First-principles data

## NaHf4Al3C5Sb2 (P63/mmc)
r²SCAN results
formation energy per atom: -0.64 eV atom⁻¹

## NdTaO4 (P21/c)
r²SCAN results
formation energy per atom: -3.38 eV atom⁻¹

## Bi4Ti3O12 (P-1)
GGA-PBEsol results
formation energy per atom: -2.10 eV atom⁻¹

## CaTa2O4 (Pmm2)
r²SCAN results
formation energy per atom: -2.85 eV atom⁻¹